Within r2SCAN, YZrSn (space group P4/nmm) (on the lattice of YZrBi) is found to have a density of states N(E) averaged over approximately E$_{F}$ ± 0.2 eV of 0.662 states/eV per atom.
Within optB88-vdW, CsVBr6 (space group C2/m) (on the lattice of CsVCl6) is found to have a density of states N(E) averaged over approximately E$_{F}$ ± 0.2 eV of 0.293 states/eV per atom.
Within HSE06, HfTa2VC2 (space group Pm) (on the lattice of TiTa2VC2) is found to have a density of states N(E) averaged over approximately E$_{F}$ ± 0.2 eV of 0.237 states/eV per atom.
BaZnCd (space group C2/m) (with the lattice vectors of BaZnIn) was studied in r2SCAN+SOC, where its density of states N(E) averaged over approximately E$_{F}$ ± 0.2 eV equals 0.626 states/eV per atom.
Within TM, CoPd$_{5}$ (space group P$\bar{6}$2m) is found to have a density of states N(E) averaged over approximately E$_{F}$ ± 0.2 eV of 1.204 states/eV per atom, a degree of spin polarisation around E$_{F}$ of -66.40 % and a max. atomic spin moment m$_{s}$ of 2.262 Bohr magnetons.
Within HSE06, CaAu$_{4}$Sb (space group F$\bar{4}$3m) is found to have a density of states N(E) averaged over approximately E$_{F}$ ± 0.2 eV of 0.355 states/eV per atom.
MgAgCu (space group P4/nmm) was studied in WC, where its density of states N(E) averaged over approximately E$_{F}$ ± 0.2 eV equals 0.312 states/eV per atom.
V$_{5}$Ni (space group Cmmm) (under 1.5 GPa pressure) was studied in r2SCAN, where its density of states N(E) averaged over approximately E$_{F}$ ± 0.2 eV equals 1.167 states/eV per atom.